Formula; Symmetry; Method; Result
orthorhombic ordered Cd0.5Zn0.5Se0.75S0.25; Fmm2; PBE; "mass per unit volume 5.059 g cm⁻³; mean nearest-neighbor separation 2.477 angstrom; lattice constant a 8.277 angstrom; unit-cell edge length b 8.323 angstrom; c-axis length 11.90 angstrom; average distance between S and its 4 nearest neighbours 2.480 angstrom"
monoclinic ordered In0.25Ga0.75As0.25P0.25Sb0.5; Cm; PBEsol; "mass per unit volume 5.343 g cm⁻³; mean nearest-neighbor separation 2.484 angstrom; lattice constant a 13.94 angstrom; unit-cell edge length b 4.198 angstrom; c-axis length 7.264 angstrom; lattice parameter β (conventional cell) 99.89 °"
SrCaZnWO6; Pc; LDA; "mass per unit volume 6.717 g cm⁻³; mean nearest-neighbor separation 2.021 angstrom; lattice constant a 5.451 angstrom; unit-cell edge length b 5.562 angstrom; c-axis length 9.435 angstrom; lattice parameter β (conventional cell) 125.2 °"
Ba4Zr2SnPbO12; I4/mmm; PBEsol; "mass per unit volume 7.013 g cm⁻³; mean nearest-neighbor separation 2.255 angstrom; lattice constant a 5.952 angstrom; c-axis length 16.71 angstrom; average distance between Sn and its 6 nearest neighbours 2.061 angstrom; average distance between Pb and its 6 nearest neighbours 2.147 angstrom"
Be2SiGeAs2P2; P1; PBE; "mass per unit volume 3.688 g cm⁻³; mean nearest-neighbor separation 2.246 angstrom; lattice constant a 7.485 angstrom; unit-cell edge length b 7.489 angstrom; c-axis length 7.489 angstrom; average distance between Ge and its 4 nearest neighbours 2.417 angstrom"
cubic Al4PN3; P-43m; PBEsol; "mass per unit volume 2.976 g cm⁻³; mean nearest-neighbor separation 1.992 angstrom; lattice constant a 4.656 angstrom; average distance between N and its 4 nearest neighbours 1.962 angstrom; average distance between P and its 4 nearest neighbours 2.201 angstrom"
monoclinic NbTaScYO8; P2; PBEsol; "mass per unit volume 6.195 g cm⁻³; mean nearest-neighbor separation 1.957 angstrom; lattice constant a 4.975 angstrom; unit-cell edge length b 5.608 angstrom; c-axis length 5.157 angstrom; lattice parameter β (conventional cell) 93.59 °"
trigonal Ta3CaBa2O9; P-3m1; PBEsol; "mass per unit volume 8.335 g cm⁻³; mean nearest-neighbor separation 2.188 angstrom; lattice constant a 5.737 angstrom; c-axis length 7.002 angstrom; average distance between Ba and its 12 nearest neighbours 2.875 angstrom; average distance between Ca and its 12 nearest neighbours 2.844 angstrom"
WPO5; P4/nmm; r2SCAN; "mass per unit volume 6.109 g cm⁻³; mean nearest-neighbor separation 1.637 angstrom; lattice constant a 6.466 angstrom; c-axis length 3.834 angstrom; average nearest-neighbor distance for tungsten atoms 1.911 angstrom"
monoclinic ordered Mg0.625Zn0.375S0.75Se0.125Te0.125; Cm; PBEsol; "mass per unit volume 3.268 g cm⁻³; mean nearest-neighbor separation 2.400 angstrom; lattice constant a 27.00 angstrom; unit-cell edge length b 3.998 angstrom; c-axis length 6.975 angstrom; lattice parameter β (conventional cell) 104.7 °"
orthorhombic KRb3Cs2Br6; Cmmm; PBE; "mass per unit volume 3.766 g cm⁻³; mean nearest-neighbor separation 3.627 angstrom; lattice constant a 6.007 angstrom; unit-cell edge length b 18.00 angstrom; c-axis length 8.491 angstrom; average distance between Cs and its 8 nearest neighbours 3.715 angstrom"
hexagonal Ru6YLaB4; P6/mmm; r2SCAN; "mass per unit volume 9.092 g cm⁻³; mean nearest-neighbor separation 2.331 angstrom; lattice constant a 5.530 angstrom; c-axis length 6.052 angstrom; average distance between La and its 20 nearest neighbours 3.157 angstrom; average distance between Y and its 20 nearest neighbours 3.146 angstrom"